First-principles data

According to HISS, a tin dopant on a tungsten site (Sn_W) (next to 6 Te) in Mo2 S1 Te7 W2 (space group P3m1, no. 156) (site fraction 1/6) has a calculated HOMO-LUMO energy gap ΔE_HL of 0.000 eV. According to r2SCAN, the (100) surface plane of Cu1 S2 Y1 (space group Pnma, no. 62) (t_film = 6.6 Å) has a calculated energy band gap of 2.31 eV. According to LDA, Au2 Ca1 Ge1 Si1 (space group Fmm2, no. 42) (remark: doubtful: it includes the strain energy of another functional's geometry) has an alloy formation enthalpy from the I4/mmm parent compounds CaAu2Ge2 and CaAu2Si2 of -3.443 meV/atom. According to LAK, Br2 Cd1 I4 In1 Rb1 (space group C2, no. 5) has a calculated energy band gap of 2.56 eV.